ordered In₀.₇₅Ga₀.₂₅N [R3m, #160] by HSE06 (remark: doubtful: it includes the strain energy of another functional's geometry) → E_form 0.0 eV per atom
NiAgC4N4 [Cmcm] by r²SCAN+rVV10 → largest local magnetic moment (spin contribution) 0.563 Bohr magnetons